RPA@r2SCAN predicts that Sr4IrRu [P4/mmm] (remark: doubtful: the cell and its end members may not have kept one structure) has an energy of mixing ΔE$_{mix}$ (reference states: Sr$_2$Ir and Sr$_2$Ru, both in space group Fm$\bar{3}$m) of 10.31 meV per atom. r²SCAN gives Sr$_8$IrRu$_3$ [Pm$\bar{3}$m, no. 221] (remark: doubtful: the cell and its end members may not have kept one structure) an energy of mixing ΔE$_{mix}$ (reference states: Sr$_2$Ir and Sr$_2$Ru, both in space group Fm$\bar{3}$m) of -9.839 meV per atom.